## IrGe4 (space group P3121, no. 152)
r2SCAN meta-GGA results
resistivity times mean free path along worst axis: 74.8 ×10⁻¹⁶ Ω m²